| formula | theory | remark | result |
|---|---|---|---|
| amorphous As–Se (47 at.% As and 53 at.% Se) | a learned potential | - | dens. 4.272 g/cc; total atomic number density 33.38 atoms/nm³; average coordination number 2.48 |
| amorphous Si46N28H15C11 at 2.765 g/cm³ | r²SCAN with HSE06's shift | a learned potential made the glass; this method failed a lab check: refractive index | real part of the refractive index at 633 nm 2.656 |
| amorphous Hf-O-N (N/(N+O) = 0.44) | r²SCAN with HSE06's shift | a learned potential made the glass | calculated Eg (Tauc) 3.28 eV; real part of the refractive index at 633 nm 2.422 |
| amorphous As27In8Se65 | r²SCAN with HSE06's shift | a learned potential made the glass | real part of the refractive index at 1550 nm 2.854 |
| amorphous La0.53Zr0.4Ge0.07Ox | r²SCAN+rVV10 | a learned potential made the glass | dens. 5.906 g/cc; Young's modulus 101 GPa; average cation coordination number 6.51; average bond length 2.323 angstrom; formation energy -3.60 eV atom⁻¹ |
| amorphous Al-Hf-O-N (cation ratio Al:Hf = 79:21, N/(N+O) = 0.46) | r²SCAN | a learned potential made the glass | low-frequency dielectric constant 12.6 |
| amorphous Al66La34 oxide | r²SCAN+rVV10 | a learned potential made the glass | dens. 4.562 g/cc; Young's modulus 112 GPa; average cation coordination number 5.38; average bond length 2.133 angstrom; formation energy -3.43 eV atom⁻¹ |
| amorphous Zr-La-O-N (cation ratio Zr:La = 92:8, N/(N+O) = 0.42) | r²SCAN with HSE06's shift | a learned potential made the glass | calculated Eg (Tauc) 3.16 eV; real part of the refractive index at 633 nm 2.515 |